| Formula | Space group | Theory | Result |
|---|---|---|---|
| Ba3Cu2Sn4 | C2/m | r²SCAN | unscreened free-electron (Drude) plasma energy 2.62 eV; lowest unscreened intraband plasma energy over electric-field directions 1.37 eV; first (lowest) plasmon energy 10.43 eV; solar energy absorption of an opaque layer 57 %; light transmittance τv of a 10 nm layer 43 %; width of the hyperbolic frequency range 0.00 eV |
| Ta2GeB | P63/mmc | r²SCAN | resistivity–mean free path product along the worst axis 18.7 ×10⁻¹⁶ Ω m² |
| V5Mn4Ir | P4/mmm, No. 123 | r²SCAN | reflectivity for light of wavelength 450 nm 49 %; reflectivity for light of wavelength 550 nm 49 %; reflectivity for light of wavelength 633 nm 53 %; reflectivity for light of wavelength 650 nm 54 % |
| AgGaP2S6 | C2 | r2SCAN+rVV10 | C46 -1.5 GPa |
| CsFeHfS3 | P-1, No. 2 | r2SCAN shifted to the HSE06 gap | computed absorption edge offset above Eg 0.08 eV; lowest photon energy with direct absorption coefficient α_dir ≥ 10 μm⁻¹ 1.59 eV; absorption coefficient at 589 nm from direct transitions 12 per μm; ideal solar cell efficiency η (thickness L = 0.5 μm, direct absorption) 25.9 % |
| NaHg2TcO4 | I-4m2, No. 119 | HSE06 | computed band gap 2.02 eV |
| Li2LaNpF8 | I-4 | r²SCAN | distance to the convex hull 49 meV/atom; E_coh 5.46 eV per atom; density 5.53 g cm⁻³; SOC-corrected formation energy -3.896 eV per atom |
| C13H11N3O2S | P-1 | r2SCAN+rVV10 | C 2p orbital occupancy per atom 2.9; occupied C 2p band center relative to the valence band maximum -4.44 eV; H 1s orbital occupancy per atom 0.7; occupied H 1s band center relative to the valence band maximum -5.31 eV; O 2p orbital occupancy per atom 4.8; occupied O 2p band center relative to the valence band maximum -3.74 eV |